Calculated properties

r2SCAN predicts that a dilute Ta impurity in α-molybdenum disilicide (remark: it replaces Mo; with a chemical potential of -1.41 eV for the replaced atom) has an E_sol relative to the pure solute element of -0.96 eV.
r2SCAN predicts that dilute boron at the germanium position (B_Ge) in NbCrGe (#189) (remark: with a chemical potential of -0.04 eV for the replaced atom) has an E_sol relative to the pure solute element of -0.39 eV.
r2SCAN gives a dilute Mn impurity in Ir2Si (#62) (remark: it replaces Si; with a chemical potential of -1.7 eV for the replaced atom) an E_sol relative to the pure solute element of -0.67 eV.
r2SCAN gives a dilute Y solute in Ta (Im-3m) (remark: it replaces Ta) an E_sol relative to the pure solute element of 2.13 eV, a solution energy E_sol at solute saturation of 2.13 eV, a ΔV on adding the solute of 8.6 Å³ per solute atom and an E_bind of the solute with its most strongly bound neighboring vacancy of 1.07 eV.
r2SCAN gives a dilute Si impurity in HfB12 (hafnium dodecaboride) (#225) (remark: it replaces B; with a chemical potential of 0.0 eV for the replaced atom) an E_sol relative to the pure solute element of 1.81 eV.
r2SCAN predicts that a dilute Ga impurity in Mn3Al9Si (#194) (remark: it replaces Al; with a chemical potential of -0.12 eV for the replaced atom) has an E_sol relative to the pure solute element of 0.01 eV.
r2SCAN gives a dilute Al impurity in Ti3TaN4 (#221) (remark: it replaces Ta; with a chemical potential of -1.56 eV for the replaced atom) an E_sol relative to the pure solute element of -1.60 eV.
r2SCAN predicts that a dilute Sn solute in Co2Al5 (P63/mmc) (remark: it replaces Al; with a chemical potential of -0.24 eV for the replaced atom) has an E_sol relative to the pure solute element of 0.97 eV.
r2SCAN predicts that a dilute Al impurity in rock-salt tantalum carbide (#225) (remark: it replaces Ta; with a chemical potential of -1.38 eV for the replaced atom) has an E_sol relative to the pure solute element of 0.10 eV.
r2SCAN gives a dilute Ge solute in B2 NiAl (Pm-3m) (remark: it replaces Al; with a chemical potential of -1.14 eV for the replaced atom) an E_sol relative to the pure solute element of 0.03 eV.
r2SCAN gives a dilute P impurity in Ni3B (trinickel boride) (#62) (remark: it replaces B; with a chemical potential of -0.97 eV for the replaced atom) an E_sol relative to the pure solute element of -1.45 eV.
r2SCAN predicts that a dilute Mg impurity in eta2-CuAl (remark: it replaces Al; with a chemical potential of -0.26 eV for the replaced atom) has an E_sol relative to the pure solute element of -0.07 eV.
r2SCAN predicts that a dilute Ag impurity in Ta4C3N (#221) (remark: it replaces Ta; with a chemical potential of -1.38 eV for the replaced atom) has an E_sol relative to the pure solute element of 2.94 eV.
r2SCAN gives a dilute Ir impurity in anti-CdI2-type dititanium oxide (remark: it replaces Ti; with a chemical potential of -0.33 eV for the replaced atom) an E_sol relative to the pure solute element of 0.52 eV.
r2SCAN predicts that a dilute Si impurity in rock-salt manganese mononitride (#225) (remark: it replaces Mn; with a chemical potential of -0.57 eV for the replaced atom) has an E_sol relative to the pure solute element of -0.66 eV.
r2SCAN gives a dilute Mn impurity in cementite-type Cr3C (remark: it replaces Cr; with a chemical potential of 0.0 eV for the replaced atom) an E_sol relative to the pure solute element of -0.11 eV.
r2SCAN gives dilute vanadium at the hafnium position in Hf5C4N (#71) (remark: with a chemical potential of -2.23 eV for the replaced atom) an E_sol relative to the pure solute element of -0.20 eV.
r2SCAN predicts that a dilute Si impurity in NiCu3 (#221) (remark: it replaces Cu; with a chemical potential of 0.0 eV for the replaced atom) has an E_sol relative to the pure solute element of -1.52 eV.
r2SCAN predicts that a dilute Cu impurity in TaRu7 (#187) (remark: it replaces Ru; with a chemical potential of 0.0 eV for the replaced atom) has an E_sol relative to the pure solute element of 0.40 eV.
r2SCAN predicts that a dilute P solute in Ti4GeSi3 (P21/m) (remark: it replaces Ge; with a chemical potential of 0.0 eV for the replaced atom) has an E_sol relative to the pure solute element of -0.86 eV.
r2SCAN gives dilute oxygen at the carbon position (O_C) in Ta3Al2C (#213) (remark: with a chemical potential of -1.62 eV for the replaced atom) an E_sol relative to the pure solute element of -3.70 eV.
r2SCAN gives a dilute Ti impurity in full-Heusler Co2MnSi (remark: it replaces Mn; with a chemical potential of -1.0 eV for the replaced atom) an E_sol relative to the pure solute element of -1.83 eV.
r2SCAN gives a dilute Si impurity in Ti4ON3 (#221) (remark: it replaces Ti; with a chemical potential of -1.0 eV for the replaced atom) an E_sol relative to the pure solute element of 2.83 eV.
r2SCAN predicts that a dilute Co impurity in SrNiSn3 (#107) (remark: it replaces Ni; with a chemical potential of -0.42 eV for the replaced atom) has an E_sol relative to the pure solute element of 0.24 eV.